Simulation summary

Calculations on AgCu2SbSe4 in I-42m, no. 121 with r2SCAN+rVV10, from the elastic constants yield a longitudinal sound velocity vl (polycrystalline average) of 3.81 km/s, a vt (polycrystal) of 1.71 km/s and a θD from the elastic constants Cij of 198 K.
With a learned potential, on slabs that it relaxed and DFT didn't, we obtain for LiCoP in P-62m (face: (0 0 1)) a Wulff-averaged surface energy from slabs optimized by a machine learning interatomic potential without DFT relaxation of 1.50 J m⁻², an area fraction of the dominant facet family in the Wulff shape (MLIP-relaxed slabs, no DFT relaxation) of 48 %, a Wulff shape flatness (MLIP-relaxed slabs, no DFT relaxation) of 1.25, a Wulff shape elongation (MLIP-relaxed slabs, no DFT relaxation) of 1, a Wulff shape sphericity (MLIP-relaxed slabs, no DFT relaxation) of 0.96 and an area fraction of {001} facets in the Wulff shape (MLIP-relaxed slabs, no DFT relaxation) of 1 %.